When tetragonal TaMnRh<sub>2</sub> (space group P4/mmm) is calculated with hybrid DFT (HSE06) (remark: doubtful: it relaxed to a cell whose proportions differ from the given one's by over 8%), the magnetic moment is 1.0 μB/atom.
When monoclinic Na<sub>4</sub>Ni<sub>5</sub>Pd (space group Cm) is calculated with DFT-PBEsol, the magnetic moment is 0.2 μB/atom.
We ran hybrid DFT (HSE06) on tetragonal CaFe<sub>2</sub>Al<sub>3</sub> (space group P4/mmm) (+2.25% shear strain between [110] and [001]) and found that its magnetic moment is 0.9 μB/atom.
When rhombohedral NiO (space group R-3m) (-0.75% uniaxial strain along [11-20]) is calculated with MS0, the magnetic moment is 0.0 μB/atom.
We ran DFT (r2SCAN) on tetragonal Cs<sub>2</sub>MnI<sub>5</sub>Br (space group I4mm) and found that its magnetic moment is 0.3 μB/atom.
When cubic Nb<sub>2</sub>FeMn (space group Fm-3m) is calculated with PBEsol+SOC, the magnetic moment is 0.2 μB/atom.
We ran PBEsol+SOC on tetragonal NaFeI<sub>4</sub> (space group I-4) and found that its magnetic moment is 0.0 μB/atom.
We ran HSE12s on cubic Zr<sub>2</sub>CrAu (space group Fm-3m) (on the lattice of Zr2MoAu) and found that its magnetic moment is 0.7 μB/atom.